RbSr2IO6 [P2_1/c]; r2SCAN meta-GGA; distance between the nearest iodine and oxygen atoms 1.88 Å; distance between the nearest strontium and oxygen atoms 2.48 Å; distance between the nearest rubidium and oxygen atoms 2.61 Å
Sr3Au9Ge2 [Pnnm]; r2SCAN meta-GGA; distance between the nearest gold and germanium atoms 2.54 Å; d_NN(Au–Au) 2.81 Å; distance between the nearest strontium and gold atoms 3.12 Å
Ba4GdSbO8 [Cmmm]; r2SCAN meta-GGA; distance between the nearest antimony and oxygen atoms 1.98 Å; distance between the nearest gadolinium and oxygen atoms 2.26 Å; distance between the nearest barium and oxygen atoms 2.50 Å
AgAlSiO4 [R3c]; r2SCAN meta-GGA; distance between the nearest silicon and oxygen atoms 1.60 Å; distance between the nearest aluminum and oxygen atoms 1.72 Å; distance between the nearest silver and oxygen atoms 2.30 Å